First-principles data

We ran r²SCAN on crystalline MoTiN2 on amorphous ZrO2 with 4.5 O/nm² between them (remark: a learned potential made the glass; this method failed its lab check) and found that its effective work function (EWF) is 5.085 eV.
We ran r²SCAN on amorphous SiO2 with an Ir3Tl overlayer (remark: a learned potential made the glass) and found that its effective work function (EWF) is 4.287 eV, its Φm,vac (separated metal slab) is 4.153 eV and its unrelaxed work of separation is 0.254 J/m2.
We ran r²SCAN on MoZr on amorphous Al2O3 (remark: a learned potential made the glass; this method failed a lab check: effective work function on HfO₂) and found that its effective work function (EWF) is 3.776 eV.
We ran r²SCAN on amorphous SiO2 with a CrSr overlayer (remark: a learned potential made the glass) and found that its effective work function (EWF) is 3.043 eV, its Φm,vac (separated metal slab) is 2.473 eV and its unrelaxed work of separation is 2.624 J/m2.
We ran r²SCAN on amorphous HfO2 with a largely disordered PtTl overlayer, with 4.5 interfacial O atoms per nm² (remark: a learned potential made the glass; this method failed its lab check) and found that its effective work function (EWF) is 5.627 eV.
When amorphous ZrO2 with a BeW overlayer is calculated with r²SCAN (remark: a learned potential made the glass; this method failed a lab check: effective work function on HfO₂), the effective work function (EWF) is 3.911 eV.
We ran r²SCAN on amorphous HfO2 with a crystalline Ta3Ru overlayer, with 4.5 interfacial O atoms per nm² (remark: a learned potential made the glass; this method failed its lab check) and found that its effective work function (EWF) is 4.058 eV.
When amorphous Al2O3 with a crystalline MoNi overlayer, with 7 interfacial O atoms per nm² is calculated with r²SCAN (remark: a learned potential made the glass; this method failed its lab check), the effective work function (EWF) is 5.245 eV.